ordered Hf₀.₇₅Ti₀.₂₅Si₀.₅Ge₀.₅ (No. 69) was studied in DFT-PBEsol, where its calculated electronic band gap equals 0.00 eV.